Computed values

| Crystal | Space group | System | Functional | Ionisation energy [eV] |
|---|---|---|---|---|
| (0001)-oriented Li2Cd2O3 surface | R-3m | - | r2SCAN | 3.92 |
| (1 0 0)-oriented Sc2GeO5 surface | C2/c | - | r2SCAN+rVV10 | 6.78 |
| (1 0 0)-oriented sulvanite-type Cu3VTe4 surface | - | - | r2SCAN+rVV10 | 4.40 |
| AgAl3P2Te2 | P-4m2 | (001) surface | r2SCAN | 4.12 |
| (0 0 1)-oriented WSeCl3 surface | C2/m | - | r2SCAN | 7.00 |
| (1 0 0)-oriented Mg2NiTa2O8 surface | C2/c | - | r2SCAN+U | 5.81 |
| (0 1 0)-oriented CaBe2Te3 surface | Imm2 | - | r2SCAN | 5.31 |
| Li2CaSiO4 | I-42m | (001) surface | r2SCAN | 5.08 |